At the DFT (PBE) level, In₈TeSeS₆ (No. 8) shows a formation energy of -0.5 eV/atom.
When bulk Si3N4 (amorphous) is measured, the band gap is 5.0 eV (stoichiometric). According to RPBE+D3, the (0001) surface of β-Si3N4 (P63/m) (7.2 Å film) has a calculated band-gap energy of 1.8 eV.
According to PET-MAD-S 1.6+D3(BJ) (machine-learned potential), a neutral vacant S site (Va_S) (site 3 of 4) in WMoS₄ (No. 160) (vs. pure elements, 24 atoms/cell) has a defect formation energy of 3.7 eV.
According to HSE06 hybrid DFT, the (100) surface plane of hafnium titanate (HfTiO₄) (No. 119) (3.9 Å thick layer) has an ionization potential (IP) of 8.3 eV.
At the MACE-MPA-0+D3(BJ) (machine-learned potential) level, InScO₃(10-10) (No. 194) (12.0 Å thick layer) shows a surface energy γ of 1.4 J/m^2.
At the DFT (PBEsol) level, Ta₄SeS(110) (No. 99) (4.7 Å thick layer) shows an electronic DOS in a window of about ±0.2 eV centered on the Fermi energy of 0.854 states/eV per atom.
As measured, the (110) surface of GaP (F-43m) has an electron affinity of 3.45 eV (single crystal, (110) face, cleaved surface, approximate preliminary value, photoemission). According to DFT (PBE), zinc-blende gallium phosphide(110) (No. 216) (15.6 Å thick layer) has an E_vac − E_CBM of 4.1 eV.
At the DFT-LDA level, a neutral As interstitial in InAlPAs (R3m) (32-atom cell) shows a calculated energy gap between occupied and unoccupied states of 0.000 eV.
According to DFT (PBE), HfWN₂ (No. 187) has an a of 2.966 Å and a cell length c of 5.752 Å.
At the DFT (PBEsol) level, Ti₂V₂CN(100) (No. 12) (3.4 Å thick layer) shows a nearest-neighbor distance averaged over all atoms of 1.954 Å, a z_max − z_min of the slab's atomic positions of 2.772 Å and a closest atom–atom distance of 1.890 Å.
At the DFT (PBE) level, alpha-bismuth(0001) (3.9 Å thick layer) shows an ionization potential (IP) of 4.7 eV.
According to DFT (PBEsol), A15 vanadium-gallium (remark: doubtful) has an electronic DOS in a window of about ±0.4 eV centered on the Fermi energy of 1.491 states/eV per atom and an electron spin polarization in an energy window around EF of -4.20 %.
At the DFT (PBEsol) level, Fe incorporated on the Ga sublattice (Fe_Ga) (site 1 of 3) in InGa₅As₆ (No. 25) (1 in every 10 substituted) shows an a of 4.045 Å, a cell parameter along the b axis of 12.17 Å, a cell length c of 5.746 Å, an average bond length at the dopant site (4 nearest neighbors) of 2.378 Å and a relative variation of the volume per atom of -0.940 %.
According to revTPSS, the (0001) surface of Rh2O3 (R-3c) (4.7 Å film) (remark: doubtful: it includes the strain energy of another functional's geometry) has a surface energy γ of 1.4 J/m^2.
According to r2SCAN meta-GGA, a neutral vacant S site (Va_S) in Cd₂SSe (No. 123) (vs. pure elements, 32 atoms/cell) has a defect formation energy of 2.5 eV.
At the DFT (PBE) level, InGaNAs(11-20) (No. 156) (3.7 Å thick layer) shows an E_vac − E_CBM of 3.8 eV.